A nanosheet of CrClBr2 in #12 (1 monolayer) was studied in LAK, where its net moment equals 0.75 μB per atom.
A (010) slab of strontium iron zirconium oxide SrFe2ZrO6 in #31 (film thickness 11.0 Å) was studied in GGA-PBEsol (remark: not the ground state), where its net moment equals 0.66 μB per atom.